First-principles data

formula, system, theory, ECN(Zr), average bond distance of Zr to its bonded neighbors [Å], ECN(O), average bond distance of O to its bonded neighbors [Å]
tetragonal (P42/nmc) ZrO2, "clamped to the polar phase's (101) plane at +1% biaxial strain, in its own lowest orientation", r2SCAN+rVV10, 6.5, 2.154, 3.3, 2.154